Simulation summary

## MoSeCl (F-43m), interstitial H
r2SCAN+rVV10, against HSE06's band edges results
defect's donor level, below the conduction-band bottom: 0.73 eV
defect's acceptor level, above the valence-band top: 0.97 eV
defect's deepest level, from the nearer band edge: 0.73 eV
formation energy of interstitial H⁺ at the valence-band top: 1.27 eV

## YBi3O6 (R-3), Pb on Bi's site
r2SCAN, against HSE06's band edges results
defect's donor level, below the conduction-band bottom: 2.46 eV
defect's deepest level, from the nearer band edge: 1.04 eV
defect's acceptor level, above the valence-band top: 1.04 eV
defect's classical barrier to capture: 0.76 eV
peak energy of the acceptor's emission: 1.71 eV

## Li2HgSnTe4 (#82), H_i center
r2SCAN, against HSE06's band edges results
defect's donor level, below the conduction-band bottom: 0.61 eV
defect's acceptor level, above the valence-band top: 1.13 eV
defect's deepest level, from the nearer band edge: 0.61 eV
formation energy of interstitial H⁺ at the valence-band top: 0.69 eV

## ScInO3 (#161), H_i center
r2SCAN, against HSE06's band edges results
defect's donor level, below the conduction-band bottom: 0.41 eV
defect's acceptor level, above the valence-band top: 4.03 eV
defect's deepest level, from the nearer band edge: 0.41 eV
formation energy of interstitial H⁺ at the valence-band top, from H2 gas: -1.88 eV

## Ag2Al2Se3S (#5), H_i center
r2SCAN, against HSE06's band edges results
defect's donor level, below the conduction-band bottom: 0.96 eV
defect's deepest level, from the nearer band edge: 0.96 eV
defect's acceptor level, above the valence-band top: 1.54 eV
formation energy of interstitial H⁺ at the valence-band top: 0.42 eV

## pyrope (Mg3Al2Si3O12), Na_i center
r2SCAN, against HSE06's band edges results
defect's donor level, below the conduction-band bottom: 0.68 eV
defect's acceptor level, above the valence-band top: 6.37 eV
defect's deepest level, from the nearer band edge: 0.68 eV

## KSiB3 (R-3m), interstitial H
r2SCAN+rVV10, against HSE06's band edges results
defect's donor level, below the conduction-band bottom: 1.05 eV
defect's deepest level, from the nearer band edge: 1.05 eV
formation energy of interstitial H⁺ at the valence-band top: -0.04 eV

## CdBe4Te5 (#31), H_i center
r2SCAN, against HSE06's band edges results
defect's donor level, below the conduction-band bottom: 1.46 eV
defect's acceptor level, above the valence-band top: 0.39 eV
defect's deepest level, from the nearer band edge: 0.39 eV
formation energy of interstitial H⁺ at the valence-band top, from H2 gas: 1.59 eV